{"formula": "Ni2Si (nickel silicide)", "sg": "P-62m, #189", "case": "(11-21) slab, Si-terminated, with Ni beneath", "measured": "Ni2Si (Pnma): work function 4.9 eV", "xc": "r2SCAN meta-GGA", "work function [eV]": 5.0}
{"formula": "U3Si2C2(110)", "sg": "I4/mmm, #139", "case": "U3Si2C2-terminated, with U3Si2C2 beneath", "xc": "r2SCAN meta-GGA", "work function [eV]": 3.3}
{"formula": "Hf2Hg", "sg": "I4/mmm", "case": "(001) surface, ending in Hg over Hf", "xc": "r2SCAN meta-GGA", "work function [eV]": 4.1}
{"formula": "MnP-type RhSi(101)", "case": "Si-terminated, with Si and 2 Rh beneath", "xc": "r2SCAN meta-GGA", "work function [eV]": 5.0}
{"formula": "Ti2Rh6B (titanium rhodium boride)", "sg": "Fm-3m, #225", "case": "(100) slab, Ti2Rh2-terminated, with Rh4B beneath", "xc": "r2SCAN meta-GGA", "work function [eV]": 4.6}
{"formula": "NiPS", "sg": "P213", "case": "(100) surface, ending in PS over 2 Ni", "xc": "r2SCAN meta-GGA", "work function [eV]": 5.3}
{"formula": "CrH2 (chromium hydride)", "sg": "I4/mmm, #139", "case": "(100) slab, CrH2-terminated, with CrH2 beneath", "xc": "r2SCAN meta-GGA", "work function [eV]": 3.7}
{"formula": "YCuAs2 (yttrium copper arsenide)", "sg": "P4/nmm, #129", "case": "(100) slab, YCuAs2-terminated, with YCuAs2 beneath", "xc": "r2SCAN meta-GGA", "work function [eV]": 4.0}
{"formula": "ScRh2Ge (scandium rhodium germanide)", "sg": "I4/mmm, #139", "case": "(101) slab, Sc-terminated, with Rh beneath", "xc": "r2SCAN meta-GGA", "work function [eV]": 2.7}
{"formula": "GdPdSb (gadolinium palladium antimonide)", "sg": "P63mc, #186", "case": "(10-10) slab, terminated by half a layer of Gd, with PdSb beneath", "xc": "r2SCAN meta-GGA", "work function [eV]": 2.3}
{"formula": "LaGe5 (lanthanum germanide)", "sg": "Immm, #71", "case": "(011) slab, terminated by half a layer of La, with Ge beneath", "xc": "r2SCAN meta-GGA", "work function [eV]": 2.8}
{"formula": "NiRu2Ga3 intermetallic", "sg": "Cmmm, #65", "case": "(110) slab, terminated by half a layer of Ni, with Ga beneath", "xc": "r2SCAN meta-GGA", "work function [eV]": 4.4}